We ran PBEsol+DMFT on tetragonal Pt2FeNb in #123 and found that its largest local d moment surviving at long times in the paramagnet is 1.186 μB, its highest instantaneous on-site magnetic moment of the d electrons is 2.125 μB and its m*/m_band is 2.321. When monoclinic Ru2Ni2Sr2Si3Ge in #5 is calculated with PBEsol+DMFT, the largest local d moment surviving at long times in the paramagnet is 0.053 μB, the highest instantaneous on-site magnetic moment of the d electrons is 1.409 μB and the m*/m_band is 1.104. When Ta2V3Ni in R-3m is calculated with PBEsol+DMFT, the largest local d moment surviving at long times in the paramagnet is 0.219 μB, the highest instantaneous on-site magnetic moment of the d electrons is 1.876 μB and the m*/m_band is 1.221. We ran PBEsol+DMFT on HfWTiN3 in P-3m1 and found that its largest local d moment surviving at long times in the paramagnet is 0.107 μB, its highest instantaneous on-site magnetic moment of the d electrons is 1.427 μB and its m*/m_band is 1.085. We ran PBEsol+DMFT on half-Heusler PtTiGe (pressure: 5 GPa) and found that its largest local d moment surviving at long times in the paramagnet is 0.015 μB and its highest instantaneous on-site magnetic moment of the d electrons is 1.573 μB. When Ni2VSi3 in P-4m2 is calculated with PBEsol+DMFT, the largest local d moment surviving at long times in the paramagnet is 0.612 μB, the highest instantaneous on-site magnetic moment of the d electrons is 1.988 μB and the m*/m_band is 1.449. We ran PBEsol+DMFT on La2Co4Sb3As in Amm2 and found that its largest local d moment surviving at long times in the paramagnet is 0.507 μB, its highest instantaneous on-site magnetic moment of the d electrons is 1.421 μB and its m*/m_band is 1.876. When rhombohedral TiYBr6 in #146 is calculated with PBEsol+DMFT, the largest local d moment surviving at long times in the paramagnet is 1.003 μB and the highest instantaneous on-site magnetic moment of the d electrons is 1.437 μB.